Computed values

LDA (VWN) run on Al2Ni [#164] finished: DOS near EF (about ±0.2 eV) = 0.416 states/eV per atom
PBE+D3(BJ) run on InSbTe3 [#160], nanosheet, 3L finished: avg. NN distance rNN = 2.972 Å, out-of-plane distance between the outermost atoms = 26.72 Å, mean interlayer spacing ⟨d⟩ = 9.815 Å